First-principles data

crystal; symmetry; system; functional; remark; result
W2Mo2S5Se3; Cm; +6.75% shear strain between [001] and [010]; PBE+D3(BJ); -; "hole mass (harmonic mean over directions) 0.756 m_e; energy relative to the unstrained cell 22.51 meV/atom; shear stress 5.790 GPa"
Rb4ZrSe4; P-43m; -; PBE; doubtful; hole mass (harmonic mean over directions) 5.113 m_e
natisite-type lithium titanium silicate; -; +1.5% biaxial strain in the (001) plane, other dimensions held; r²SCAN; -; "hole mass (harmonic mean over directions) 1.540 m_e; energy relative to the unstrained cell 4.245 meV/atom; mean in-plane stress, positive in tension 4.959 GPa"
Pb3HfZrTiO9; P3m1; -; PBE; -; hole mass (harmonic mean over directions) 0.709 m_e